First-principles data

Crystal, Symmetry, Functional, Calculated band gap [eV], observed
AuBi2Pd, "P-3m1, trigonal", r2SCAN, 0.00, -
LaP3Y2, "P-3m1, trigonal", HSE06, 0.00, -
BaS3Ti, "Cc, monoclinic", HSE06, 1.19, "BaS3Ti (hexagonal, P63cm): band gap 0.3 eV (approximate value)"
ClEu2F3, "P-4m2, tetragonal", HSE06, 2.86, -
LiO2Ti, "Fddd, orthorhombic", HSE06, 1.17, -
Cu7In3Y2, "P2/m, monoclinic", r2SCAN, 0.00, -
C22H42Cl4N4Pd, C2/m, r2SCAN+rVV10, 2.23, -
In2S2Te, "I4_1md, tetragonal", HSE06, 2.51, -
Na3Y2MnSe6, C2/m, HSE06, 0.19, -
Br4Cs2F2Rh, "I4/mmm, tetragonal", HSE06, 1.18, -
SrAu2ZnAl, I-4m2, r2SCAN, 0.00, -
SbH, C2/m, HSE06, 1.75, -